Formula & Symmetry & Method & Result \\
\hline
C$_{13}$H$_{16}$N$_2$S & P$\bar{1}$, No. 2 & HSE06 & theoretical VBM–CBM gap 4.30 eV \\
C$_{14}$H$_{20}$O$_4$ & P$\bar{1}$, No. 2 & HSE06 & theoretical E$_g$ (direct) 5.93 eV; theoretical E$_g$ (with SOC) 5.93 eV \\
In2 Pd1 Zr1 & Cmcm, No. 63 & r2SCAN & R(450 nm) 44 %; R(550 nm) 53 %; R(633 nm) 50 %; R(650 nm) 50 % \\
Ir1 Si1 Zn2 & P6$_3$/mmc, No. 194 & r2SCAN & B$_0$ 167 GPa \\